First-principles data

Within r2SCAN+rVV10//rev-vdW-DF2, the elementary step CH3CHC(O)CHCCHCHC* + * → CH3CHC(O)CHC* + CHCHC* on Ru(0001) (remark: the same calculation in rev-vdW-DF2 missed its lab check) is found to have an activation energy from the adsorbed reactant of 1.10 eV.